Formula; Symmetry; Case; Method; Result; experiment
orthorhombic ZnTa2O6; -; -; r²SCANh; calculated band-gap energy 4.4 eV; band gap = 4.36 eV
triclinic Li2Cu2Mg2PH4Br9; P1, no. 1; -; hybrid DFT (HSE06); calculated band-gap energy 3.8 eV; -
trigonal Al7Ge13Si4Te8; P3m1, no. 156; -; optB86b-vdW; ΔH_f -0.2 eV atom⁻¹; -
Nb4AlC3; P63/mmc; -; DFT (r2SCAN); average volume per atom 13 Å^3/atom; -
monoclinic CeZr2CN2; C2/m, no. 12; -; DFT (PBEsol); "average surface energy γ_avg of the Wulff particle 1.27 J/m^2; proportion of the equilibrium particle surface occupied by the dominant facet type 59 %; flatness of the Wulff construction 1.41; elongation of the crystal's equilibrium form 1.02; degree of sphericity of the equilibrium crystal habit 0.79; energy of formation of a 5 nm nanocrystal -1.316 eV atom⁻¹"; -
rhombohedral Ni4RhGaAl4 (11-20) surface; R3m, no. 160; -; DFT (r2SCAN); adsorption energy of intact H2 (r²SCAN) -0.11 eV; -
KBa3Ga5Se10Cl2; P1; -; r²SCAN+rVV10; ΔH_f -1.5 eV atom⁻¹; -
trigonal Cd3Al7B12; P3m1, no. 156; -; DFT (r2SCAN); "mass density 4.64 g/cc; energy above the convex hull of competing phases 32 meV per atom; atomisation energy per atom 4.69 eV atom⁻¹; DOS at E_F 0.17 per eV per atom"; -
cubic Zr2TaGa (210) surface; Fm-3m, no. 225; -; DFT (r2SCAN); work function 3.8 eV; -
hexagonal Re3C2; P-6m2, no. 187; -; DFT (r2SCAN); net magnetic moment μ 0.0 μB per atom; -
rhombohedral Al3RuO6; R32, no. 155; -; DFT (r2SCAN); "modulus of elasticity in shear 147 GPa; modulus of elasticity 371 GPa"; -
tetragonal LaSbTe; P4/nmm, no. 129; -; r²SCAN+D4; "mass density 6.89 g/cc; energy above the convex hull of competing phases 7 meV per atom; DOS at E_F 0.22 per eV per atom"; -
Be2C; Fm-3m; B on C's site; the study of a defect (r²SCAN+rVV10, against HSE06's band edges); defect formation energy for a midgap Fermi level, minimized over the allowed atomic chemical potentials 0.68 eV; -
NaTaSe2; P63/mmc; -; r²SCAN+rVV10; ΔH_f -1.1 eV atom⁻¹; -
Pd2Ag4Sn; Cmmm; -; r²SCAN+rVV10; ΔH_f -0.2 eV atom⁻¹; -
tetragonal Zn2AlVN4; I-4, no. 82; -; DFT (r2SCAN); ΔH_f -0.8 eV atom⁻¹; -